Calculated properties

Calculations on monoclinic cesium trichlorochromate(II) (space group C2/c) with DFT-r2SCAN yield a formation energy from the elements of -1.8 eV/atom.
Calculations on cubic As1 Cs1 Sn1 (space group P-43m) with r2SCAN+rVV10 yield a cell volume per atom of 37 Å³/atom.